Compound	Symmetry	Theory	γ_surf [J/m2]
BiGdSr2O6(010)	P21/c	r2SCAN	1.2